Ca₄Mn₃O₁₀ in Pbca
functional: r²SCAN+U
formation enthalpy: -2.64 eV per atom

Ti₄Pd₃Al₂ in C2/m
functional: r2SCAN
formation enthalpy: -0.60 eV per atom

La6Sn2ON in Fm-3m
functional: r²SCAN+rVV10
formation enthalpy: -1.47 eV per atom

Ca(SCN)₂·2H₂O in Pnma
functional: r²SCAN+rVV10
formation enthalpy: -0.79 eV per atom